Relaxed structures from a DFT study of an In vacancy near the interface of Al2O3 on In0.5Ga0.5As(110)

They can include metastable forms and reference structures, such as a clean host or a free molecule. Learned potentials proposed many of the starting structures, and made any amorphous part.

A periodic cell (Al60As54Ga30H4In23O90, net moment 1 μB), relaxed in r2SCAN:
261
Lattice="11.849 0 0 0 12.4576 0 0.4713 -0.3127 30.4117" pbc="T T T"
As 1.591 8.207 0.181
As 7.386 8.247 0.196
As 1.537 4.166 0.326
As 1.627 12.453 0.3
As 7.841 4.147 0.435
Ga 3.067 6.172 0.539
Ga 9.09 1.909 0.661
Ga 8.93 6.446 0.686
Ga 8.945 10.037 0.735
Ga 2.693 10.279 0.775
As 7.732 12.292 0.786
Ga 2.71 2.136 0.891
H 8.47 12.299 2.108
In 0.259 8.21 2.447
In 6.184 4.174 2.534
In 6.094 8.2 2.491
As 4.393 10.212 2.532
In 0.153 12.361 2.481
As 4.451 2.186 2.593
In 0.237 4.136 2.635
As 4.453 6.153 2.618
As 10.433 6.197 2.613
In 5.718 12.409 2.552
As 10.478 2.022 2.668
As 10.443 10.251 2.66
As 1.888 -0.024 4.486
As 7.412 12.379 4.55
Ga 8.915 1.881 4.603
As 1.781 8.229 4.594
As 7.675 8.265 4.612
Ga 8.917 10.414 4.621
Ga 3.12 2.167 4.707
As 7.738 4.087 4.662
Ga 3.131 6.087 4.706
Ga 9.11 6.22 4.736
Ga 3.131 10.296 4.656
As 1.637 4.12 4.92
In 0.603 0.047 6.687
As 10.103 1.187 6.718
In 6.096 4.088 6.714
As 10.524 5.94 6.712
As 4.513 6.177 6.736
In 0.233 7.974 6.671
In 6.089 8.252 6.696
As 4.471 10.31 6.714
As 10.158 11.027 6.71
In 6.033 -0.056 6.775
As 4.484 2.03 6.764
As 1.623 4.088 8.453
Ga 3.057 6.085 8.732
Ga 9.11 6.194 8.708
As 7.713 8.264 8.749
Ga 3.104 2.16 8.828
As 7.734 4.073 8.761
As 1.735 8.255 8.777
Ga 3.126 10.307 8.777
Ga 8.937 10.425 8.822
As 7.476 -0.07 8.95
As 1.863 -0.02 8.906
Ga 8.944 1.889 8.864
In 0.169 4.093 10.678
In 6.119 4.092 10.848
As 4.475 6.145 10.768
As 10.39 6.151 10.848
In 6.089 8.214 10.817
In 11.962 8.245 10.846
As 4.473 10.269 10.827
As 10.362 10.337 10.83
In 11.966 -0.047 10.878
As 10.379 2.032 10.871
As 4.435 2.087 10.928
In 5.919 -0.036 11.026
Ga 3.119 6.154 12.829
Ga 8.916 10.351 12.84
As 1.771 -0.085 12.923
As 1.728 4.099 12.857
Ga 9.026 6.164 12.935
As 1.748 8.236 12.896
As 7.631 8.215 12.935
Ga 3.137 10.296 12.874
As 7.595 -0.008 13.027
Ga 3.094 2.038 13.012
Ga 8.996 2.037 12.954
As 7.626 4.114 12.998
As 10.269 10.289 14.849
In 11.861 -0.116 14.86
In 11.948 8.319 14.938
As 4.581 10.386 14.868
As 10.465 2.047 14.957
In 12.047 4.106 14.989
As 4.376 6.157 14.952
As 10.435 6.17 14.989
In 6.008 8.207 15.019
As 4.448 2.002 15.146
In 6.006 4.084 15.101
In 6.235 -0.003 15.317
Ga 2.621 6.458 16.675
Ga 3.032 10.318 16.736
As 1.614 -0.088 16.919
Ga 8.926 10.272 16.917
Ga 2.802 2.034 17.012
As 7.917 3.846 16.968
Ga 9.019 6.033 16.998
As 1.393 8.49 17.142
As 7.572 8.068 17.157
Ga 9.581 1.8 17.274
As 1.498 4.261 17.291
As 7.822 -0.008 17.444
H 3.993 10.446 17.988
H 7.161 3.976 18.274
O 3.593 6.628 18.318
O 10.333 9.977 18.278
O 10.812 2.803 18.439
O 9.976 5.534 18.846
O 3.405 1.439 18.895
O 10.467 0.468 19.044
O 4.988 4.051 19.134
Al 11.337 4.42 19.07
Al 10.987 11.331 19.198
Al 2.107 0.13 19.283
Al 3.796 5.27 19.392
Al 3.864 7.834 19.572
Al 7.041 8.431 19.606
O 5.164 9.014 19.573
Al 9.742 9.089 19.715
O 8.05 9.861 19.677
O 0.796 11.166 19.727
O 8.764 7.648 19.866
Al 11.166 1.806 19.955
Al 4.028 2.668 19.989
O 6.269 11.55 20.066
O 2.78 4.069 20.226
Al 9.003 6.015 20.244
O 1.109 1.35 20.268
O 2.301 8.354 20.349
Al 4.857 10.6 20.327
O 3.202 11.271 20.253
O 5.94 2.283 20.414
Al 6.248 3.999 20.393
O 0.718 5.692 20.412
O 7.352 5.372 20.53
O 4.522 6.485 20.519
Al 1.889 10.097 20.537
O 10.941 3.594 20.725
O 11.288 8.527 20.661
Al 6.318 0.658 20.761
O 10.071 10.727 20.759
Al 8.106 11.184 20.761
Al 0.791 7.382 20.896
O 8.048 0.509 21.112
O 6.698 7.933 21.383
Al 1.666 4.602 21.491
Al 5.94 6.307 21.602
O 10.673 1.182 21.691
O 3.553 2.133 21.676
Al 1.862 1.77 21.795
O 5.451 4.486 21.917
O 9.828 5.92 21.867
Al 11.178 9.936 21.97
O 5.246 0.397 22.083
O 4.978 10.169 22.103
Al 9.014 1.392 22.235
Al 10.213 4.187 22.234
O 1.188 9.952 22.153
O 7.762 10.467 22.392
O 1.141 3.187 22.52
Al 6.457 9.238 22.542
O 8.746 3.128 22.607
O 2.627 5.425 22.719
O 0.57 7.069 22.712
O 1.42 0.487 22.965
Al 4.826 1.958 22.999
Al 10.627 7.137 23.002
Al 11.472 0.406 23.058
O 5.199 6.583 23.171
O 10.418 8.866 23.176
Al 4.759 11.589 23.241
Al 4.327 5.015 23.34
O 11.035 11.227 23.296
O 8.94 0.421 23.717
O 11.132 4.38 23.716
Al 1.966 9.651 23.716
O 2.894 8.168 23.827
O 6.455 1.951 23.895
Al 1.964 6.607 23.916
Al 7.958 11.366 23.948
O 4.279 3.403 24.049
Al 7.6 3.288 24.113
O 3.21 10.88 24.139
O 4.09 0.724 24.166
O 6.141 8.725 24.179
O 6.259 11.671 24.194
Al 0.466 2.984 24.293
O 11.185 1.544 24.369
Al 4.531 7.64 24.404
Al 2.346 0.559 24.495
O 10.124 6.704 24.628
Al 10.715 10.022 24.596
O 6.931 4.744 24.656
O 3.603 6.015 24.914
O 0.696 9.665 24.91
O 2.062 2.233 24.969
O 8.86 10.252 24.959
Al 9.511 1.262 25.235
Al 6.01 0.65 25.282
Al 11.231 5.329 25.263
O 8.828 2.905 25.351
O 0.91 6.383 25.393
Al 3.703 2.777 25.585
O 12.079 3.827 25.852
Al 6.56 8.507 25.898
O 7.727 0.455 25.969
Al 3.33 11.021 25.977
O 2.059 -0.205 26.05
O 7.532 7.009 26.075
O 4.826 8.172 26.125
Al 9.283 7.028 26.17
O 5.029 1.798 26.345
Al 6.859 5.307 26.288
O 4.938 11.462 26.313
O 10.775 10.313 26.369
Al 3.788 5.602 26.647
O 3 3.977 26.744
O 10.216 5.648 26.774
O 2.524 9.703 26.824
Al 0.656 9.938 26.767
Al 8.988 10.093 26.791
O 10.102 1.406 26.884
O 7.139 9.815 26.93
O 5.381 5.434 27.081
Al 1.187 6.805 27.144
Al 8.995 3.044 27.155
Al 1.322 3.655 27.226
O 9.458 8.366 27.3
O 2.905 6.956 27.434
O 7.745 4.308 27.483
Al 3.741 8.559 27.516
O 12.155 8.267 27.581
Al 7.928 0.334 27.736
Al 5.76 10.73 27.701
Al 1.768 0.312 27.839
O 0.959 1.979 27.835
O 0.762 5.248 27.951
O 0.504 11.449 27.961
O 9.085 11.46 27.986
Al 4.974 1.217 28.097
O 3.406 0.557 28.248
O 6.289 -0.125 28.307
Al 11.097 1.85 28.251
O 8.048 1.987 28.274
O 10.411 3.497 28.315
Al 10.875 5.196 28.365
O 4.736 9.577 28.488
Al 10.679 8.244 28.635
Al 10.733 11.475 28.796
Al 6.966 3.324 28.86
O 5.439 2.584 29.031
O 10.536 6.595 29.363
O 10.712 0.702 29.511
O 10.597 9.807 29.5
H 4.578 5.823 29.776

A periodic cell (Al60As54Ga30H4In23O90, net moment 1 μB), relaxed in r2SCAN:
261
Lattice="11.849 0 0 0 12.4576 0 0.4713 -0.3127 30.4117" pbc="T T T"
As 1.636 8.24 0.201
As 7.365 8.265 0.212
As 1.593 4.145 0.32
As 1.643 12.443 0.328
As 7.809 4.152 0.444
Ga 3.078 6.18 0.53
Ga 9.08 1.92 0.688
Ga 8.9 6.45 0.688
Ga 8.938 10.044 0.746
Ga 2.743 10.301 0.837
As 7.724 12.301 0.818
Ga 2.74 2.101 0.934
H 8.527 12.31 2.103
In 6.112 4.176 2.516
In 0.278 8.223 2.453
In 6.071 8.208 2.507
In 0.178 12.385 2.519
In 0.221 4.128 2.58
As 4.423 6.175 2.618
As 10.433 6.21 2.593
As 4.416 10.273 2.635
As 10.46 10.26 2.65
As 10.47 2.035 2.687
As 4.443 2.139 2.683
In 5.851 12.42 2.739
As 7.672 4.093 4.618
As 1.74 8.224 4.637
As 7.674 8.236 4.617
As 1.725 -0.026 4.66
Ga 3.11 6.129 4.709
Ga 9.077 6.139 4.69
Ga 3.052 10.315 4.702
Ga 9.019 10.313 4.675
As 7.626 12.405 4.694
Ga 9.061 2.008 4.778
Ga 3.046 2.098 4.763
As 1.629 4.149 4.867
In 11.917 0.117 6.698
As 10.531 2.39 6.707
In 6.085 4.127 6.709
As 10.471 5.998 6.728
As 4.485 6.204 6.743
In 11.94 8.177 6.678
In 6.076 8.261 6.688
As 4.463 10.348 6.72
As 10.411 10.378 6.708
In 6.061 -0.042 6.783
As 4.475 2.054 6.777
As 1.583 4.147 8.424
Ga 9.095 2.038 8.677
Ga 3.031 6.116 8.744
As 1.714 8.261 8.741
As 7.696 8.257 8.744
Ga 3.056 10.341 8.741
As 1.713 0.003 8.751
As 7.682 -0.019 8.822
Ga 3.022 2.128 8.788
As 7.657 4.092 8.807
Ga 9.061 6.133 8.76
Ga 9.035 10.345 8.754
In 0.187 4.108 10.681
In 11.98 -0.006 10.839
As 10.375 2.074 10.829
As 4.447 6.185 10.781
In 6.063 8.24 10.807
In 11.975 8.271 10.827
As 4.485 10.355 10.752
As 10.374 10.363 10.823
In 6.042 0.003 10.87
As 4.416 2.066 10.869
In 6.051 4.111 10.875
As 10.391 6.177 10.861
Ga 3.11 6.18 12.839
Ga 3.17 10.335 12.83
Ga 8.914 10.372 12.817
As 1.765 -0.068 12.901
Ga 9.005 2.059 12.912
As 1.746 4.111 12.85
Ga 9.01 6.181 12.931
As 7.615 8.246 12.92
As 1.76 8.277 12.879
As 7.593 0.022 12.981
Ga 3.111 2.029 12.984
As 7.61 4.13 12.991
In 11.859 -0.099 14.843
As 10.259 10.311 14.835
As 4.584 10.414 14.844
As 10.461 2.068 14.933
In 11.956 8.351 14.921
In 12.049 4.121 14.972
As 4.373 6.181 14.956
As 10.438 6.197 14.975
In 6.005 8.23 15.014
As 4.444 2.018 15.132
In 5.999 4.102 15.098
In 6.243 0.02 15.281
Ga 2.613 6.473 16.672
Ga 3.039 10.346 16.717
As 1.604 -0.071 16.909
Ga 8.921 10.288 16.909
Ga 2.795 2.049 17.001
As 7.915 3.867 16.959
Ga 9.024 6.052 16.989
As 7.569 8.085 17.149
As 1.399 8.518 17.129
Ga 9.576 1.824 17.253
As 1.487 4.277 17.281
As 7.817 0.013 17.42
H 4.009 10.483 17.961
H 7.171 3.99 18.273
O 3.579 6.637 18.318
O 10.324 9.989 18.274
O 10.806 2.813 18.431
O 9.97 5.547 18.841
O 3.394 1.451 18.888
O 10.453 0.476 19.046
O 4.979 4.06 19.131
Al 11.329 4.43 19.068
Al 10.977 11.341 19.197
Al 2.097 0.141 19.276
Al 3.786 5.279 19.391
Al 3.853 7.843 19.571
Al 7.032 8.442 19.601
O 5.153 9.024 19.565
Al 9.733 9.099 19.711
O 8.041 9.872 19.672
O 0.786 11.176 19.72
O 8.753 7.658 19.861
Al 11.153 1.816 19.95
Al 4.018 2.677 19.985
O 6.261 11.561 20.06
O 2.769 4.078 20.222
Al 8.994 6.024 20.24
O 3.192 11.277 20.241
O 1.098 1.359 20.263
O 2.289 8.361 20.345
Al 4.848 10.61 20.319
O 5.93 2.291 20.411
Al 6.239 4.008 20.391
O 0.706 5.697 20.408
O 7.342 5.381 20.526
O 4.512 6.494 20.517
Al 1.878 10.105 20.531
O 10.925 3.602 20.72
O 11.278 8.534 20.657
Al 6.308 0.667 20.76
O 10.062 10.734 20.757
Al 8.096 11.192 20.759
Al 0.779 7.389 20.894
O 8.038 0.517 21.111
O 6.687 7.943 21.378
Al 1.656 4.61 21.488
Al 5.93 6.317 21.599
O 10.663 1.192 21.691
O 3.542 2.141 21.673
Al 1.85 1.778 21.791
O 5.441 4.495 21.914
O 9.817 5.929 21.863
Al 11.169 9.944 21.968
O 5.233 0.404 22.078
O 1.179 9.961 22.149
O 4.968 10.178 22.095
Al 9.003 1.4 22.234
Al 10.2 4.194 22.232
O 7.752 10.475 22.389
O 1.129 3.195 22.517
Al 6.446 9.247 22.539
O 8.734 3.136 22.606
O 2.616 5.433 22.716
O 0.559 7.074 22.708
O 1.409 0.495 22.961
Al 4.815 1.964 22.998
Al 10.616 7.145 23
Al 11.46 0.415 23.058
O 5.189 6.59 23.169
O 10.409 8.873 23.173
Al 4.748 11.595 23.236
Al 4.317 5.023 23.337
O 11.026 11.234 23.294
O 8.929 0.429 23.716
O 11.12 4.386 23.715
Al 1.956 9.658 23.713
O 2.882 8.174 23.822
O 6.442 1.956 23.895
Al 1.953 6.614 23.914
Al 7.948 11.373 23.946
O 4.267 3.411 24.047
Al 7.586 3.292 24.113
O 3.203 10.882 24.136
O 4.077 0.729 24.162
O 6.13 8.733 24.175
O 6.248 11.677 24.189
Al 0.453 2.992 24.293
O 11.175 1.551 24.371
Al 4.519 7.648 24.401
Al 2.333 0.569 24.491
O 10.112 6.711 24.625
Al 10.707 10.029 24.595
O 6.92 4.75 24.655
O 3.591 6.022 24.91
O 0.686 9.67 24.909
O 2.051 2.242 24.967
O 8.853 10.261 24.956
Al 9.498 1.268 25.237
Al 5.993 0.649 25.285
Al 11.219 5.336 25.261
O 8.815 2.911 25.351
O 0.897 6.391 25.393
Al 3.691 2.788 25.584
O 12.068 3.837 25.852
Al 6.547 8.514 25.896
O 2.043 -0.201 26.041
O 7.715 0.459 25.97
Al 3.32 11.03 25.973
O 7.519 7.017 26.073
O 4.812 8.18 26.121
Al 9.27 7.037 26.166
O 5.013 1.805 26.344
Al 6.847 5.314 26.286
O 4.929 11.478 26.307
O 10.767 10.322 26.368
Al 3.774 5.611 26.644
O 2.986 3.987 26.742
O 10.202 5.656 26.772
O 2.515 9.713 26.823
Al 0.647 9.947 26.769
Al 8.978 10.103 26.788
O 10.089 1.415 26.886
O 7.129 9.825 26.923
O 5.368 5.441 27.077
Al 1.174 6.813 27.144
Al 8.982 3.052 27.156
Al 1.309 3.664 27.23
O 9.446 8.376 27.295
O 2.892 6.964 27.433
O 7.732 4.315 27.482
Al 3.73 8.567 27.517
O 12.144 8.275 27.586
Al 7.916 0.341 27.738
Al 5.751 10.74 27.696
Al 1.753 0.322 27.825
O 0.943 1.985 27.833
O 0.747 5.257 27.955
O 0.495 11.458 27.966
O 9.074 11.468 27.987
Al 4.956 1.222 28.097
O 3.389 0.556 28.241
O 6.276 -0.117 28.306
Al 11.081 1.856 28.257
O 8.035 1.995 28.274
O 10.398 3.506 28.318
Al 10.857 5.207 28.364
O 4.732 9.585 28.479
Al 10.662 8.254 28.634
Al 10.722 11.482 28.802
Al 6.951 3.329 28.859
O 5.425 2.588 29.03
O 10.515 6.605 29.363
O 10.702 0.707 29.516
O 10.582 9.813 29.501
H 4.598 5.837 29.775

A periodic cell (Al60As54Ga30H4In23O90, charge +1), relaxed in r2SCAN:
261
Lattice="11.849 0 0 0 12.4576 0 0.4713 -0.3127 30.4117" pbc="T T T"
As 1.618 4.168 0.217
As 1.6 8.284 0.195
As 7.287 8.288 0.185
As 1.618 0.023 0.327
As 7.752 4.163 0.434
Ga 3.047 6.239 0.529
Ga 9.016 1.914 0.624
Ga 8.83 6.476 0.625
Ga 8.873 10.057 0.72
Ga 2.715 10.343 0.837
As 7.655 12.318 0.824
Ga 2.715 2.136 0.943
H 8.473 12.326 2.1
In 0.131 4.168 2.372
In 0.22 8.279 2.423
In 6.053 4.197 2.498
As 10.384 6.252 2.517
In 6.014 8.231 2.493
In 0.15 12.393 2.504
As 10.441 2.052 2.604
As 4.359 6.187 2.642
As 4.402 10.311 2.621
As 10.39 10.3 2.639
In 5.803 0.025 2.758
As 4.363 2.187 2.756
As 1.707 -0.026 4.644
Ga 8.976 2.097 4.611
As 7.596 4.144 4.627
Ga 9.007 6.187 4.576
As 1.713 8.295 4.598
As 7.647 8.275 4.582
As 7.566 0.035 4.74
As 1.498 4.162 4.707
Ga 3.017 6.211 4.71
Ga 3.08 10.364 4.7
Ga 8.965 10.383 4.673
Ga 2.981 2.109 4.853
As 10.418 6.086 6.636
In 0.12 8.257 6.648
In 0.149 0.002 6.735
As 10.434 2.171 6.656
As 4.469 6.202 6.71
In 6.105 8.294 6.694
As 4.492 10.377 6.72
As 10.375 10.368 6.706
In 6.033 4.079 6.763
As 0.115 4.15 6.811
In 5.958 0.098 6.852
As 4.248 2.154 6.98
As 7.744 8.198 8.749
As 1.714 -0.018 8.828
As 7.703 -0.005 8.807
Ga 9.101 2.062 8.832
As 7.687 4.093 8.798
Ga 9.135 6.109 8.826
Ga 3.368 6.661 8.8
As 1.675 8.374 8.769
Ga 9.026 10.333 8.775
Ga 3.128 10.416 8.767
Ga 2.763 2.234 9.127
In 0.653 3.777 10.463
As 10.657 5.912 10.768
As 4.507 6.15 10.849
In 6.141 8.235 10.842
As 4.546 10.324 10.771
As 10.373 10.263 10.834
In 6.095 -0.017 10.901
As 10.485 2.05 10.868
In 6.104 4.045 10.89
In 11.973 8.173 10.898
In 11.964 12.339 10.902
As 4.455 2.019 10.954
Ga 3.208 10.327 12.845
Ga 8.946 10.313 12.843
As 1.811 -0.086 12.922
Ga 9.065 2.02 12.948
As 1.801 4.061 12.88
Ga 9.17 6.062 12.86
Ga 3.111 6.152 12.898
As 7.735 8.139 12.905
As 1.804 8.257 12.897
As 7.656 -0.022 12.989
As 7.675 4.084 12.988
Ga 3.187 2.017 13.083
As 10.3 10.275 14.847
As 4.662 10.36 14.822
In 11.905 -0.138 14.865
In 11.992 8.322 14.941
As 10.502 2.023 14.971
In 0.236 4.077 14.989
As 4.433 6.143 14.965
As 10.493 6.156 14.969
In 6.084 8.17 14.992
In 6.066 4.069 15.116
As 4.516 1.981 15.194
In 6.291 -0.022 15.289
Ga 2.658 6.448 16.673
Ga 3.121 10.327 16.709
As 1.674 -0.102 16.904
Ga 8.942 10.252 16.908
Ga 2.836 2.035 17.03
As 7.967 3.822 16.974
Ga 9.051 6.015 16.985
As 7.604 8.051 17.149
As 1.468 8.511 17.125
Ga 9.641 1.745 17.312
As 1.53 4.259 17.286
As 7.843 -0.035 17.424
H 4.098 10.488 17.943
H 7.175 3.997 18.255
O 3.605 6.616 18.324
O 10.338 9.971 18.278
O 10.857 2.813 18.445
O 9.989 5.538 18.845
O 3.407 1.432 18.909
O 10.478 0.482 19.012
O 4.989 4.04 19.144
Al 11.356 4.434 19.095
Al 10.972 11.332 19.2
Al 2.104 0.121 19.282
Al 3.797 5.259 19.399
Al 3.854 7.821 19.581
Al 7.034 8.42 19.605
O 5.158 8.998 19.566
Al 9.732 9.083 19.71
O 8.04 9.853 19.669
O 0.781 11.169 19.721
O 8.753 7.641 19.862
Al 11.171 1.814 19.962
Al 4.024 2.663 20.002
O 6.258 11.545 20.063
O 2.774 4.064 20.232
Al 8.997 6.007 20.237
O 3.189 11.247 20.229
O 1.104 1.343 20.27
O 2.283 8.339 20.348
Al 4.847 10.588 20.312
O 5.93 2.276 20.432
Al 6.245 3.991 20.407
O 0.699 5.673 20.402
O 7.347 5.364 20.529
O 4.51 6.475 20.532
Al 1.868 10.084 20.527
O 10.922 3.589 20.736
O 11.274 8.522 20.657
Al 6.299 0.648 20.771
O 10.058 10.732 20.751
Al 8.083 11.175 20.755
Al 0.772 7.37 20.893
O 8.034 0.502 21.107
O 6.689 7.925 21.383
Al 1.657 4.594 21.495
Al 5.93 6.302 21.61
O 10.656 1.172 21.683
O 3.538 2.131 21.686
Al 1.848 1.767 21.8
O 5.448 4.482 21.929
O 9.812 5.917 21.864
Al 11.161 9.937 21.968
O 5.219 0.385 22.083
O 1.17 9.951 22.147
O 4.959 10.159 22.091
Al 8.996 1.388 22.23
Al 10.188 4.184 22.24
O 7.741 10.462 22.387
O 1.124 3.183 22.524
Al 6.438 9.232 22.539
O 8.722 3.123 22.608
O 2.612 5.422 22.721
O 0.55 7.056 22.705
O 1.401 0.485 22.967
Al 4.805 1.949 23.006
Al 10.607 7.137 22.995
Al 11.453 0.405 23.059
O 5.182 6.581 23.176
O 10.401 8.866 23.172
Al 4.737 11.573 23.236
Al 4.316 5.011 23.346
O 11.015 11.226 23.295
O 8.915 0.42 23.716
O 11.11 4.374 23.72
Al 1.941 9.646 23.713
O 2.866 8.163 23.825
O 6.427 1.942 23.899
Al 1.943 6.601 23.915
Al 7.932 11.364 23.941
Al 7.567 3.283 24.112
O 4.254 3.399 24.054
O 3.192 10.866 24.137
O 4.069 0.713 24.171
O 6.113 8.727 24.177
O 6.233 11.66 24.194
Al 0.442 2.984 24.301
O 11.16 1.543 24.37
Al 4.505 7.641 24.4
Al 2.325 0.562 24.494
O 10.099 6.703 24.62
Al 10.692 10.023 24.595
O 6.891 4.736 24.659
O 3.58 6.015 24.918
O 0.671 9.662 24.911
O 2.037 2.232 24.977
O 8.839 10.253 24.954
Al 9.482 1.265 25.232
Al 5.968 0.637 25.284
Al 11.203 5.328 25.261
O 8.797 2.906 25.351
O 0.882 6.384 25.392
Al 3.675 2.785 25.592
O 12.053 3.83 25.862
Al 6.529 8.508 25.895
O 2.024 -0.215 26.039
O 7.69 0.456 25.971
Al 3.304 11.016 25.971
O 7.497 7.007 26.07
O 4.795 8.174 26.124
Al 9.247 7.029 26.153
Al 6.822 5.307 26.287
O 4.908 11.469 26.316
O 4.991 1.794 26.354
O 10.75 10.322 26.373
Al 3.76 5.608 26.65
O 2.968 3.984 26.751
O 10.173 5.646 26.764
O 2.496 9.705 26.829
Al 0.631 9.943 26.767
Al 8.955 10.1 26.782
O 10.065 1.411 26.885
O 7.109 9.817 26.926
O 5.35 5.431 27.097
Al 1.157 6.812 27.139
Al 8.956 3.042 27.154
Al 1.293 3.665 27.242
O 9.424 8.37 27.284
O 2.873 6.958 27.443
O 7.706 4.304 27.482
Al 3.714 8.561 27.517
O 12.124 8.271 27.589
Al 7.887 0.336 27.734
Al 5.731 10.728 27.701
Al 1.731 0.319 27.807
O 0.921 1.979 27.833
O 0.717 5.264 27.957
O 0.475 11.457 27.974
O 9.046 11.463 27.985
Al 4.928 1.203 28.099
Al 11.059 1.854 28.25
O 6.253 -0.129 28.316
O 3.361 0.537 28.253
O 8.009 1.988 28.281
O 10.37 3.502 28.328
Al 10.828 5.204 28.351
O 4.71 9.575 28.49
Al 10.635 8.254 28.619
Al 6.909 3.321 28.843
Al 10.694 11.479 28.784
O 5.391 2.568 29.042
O 10.468 6.604 29.353
O 10.66 0.707 29.512
O 10.539 9.811 29.501
H 4.613 5.918 29.818
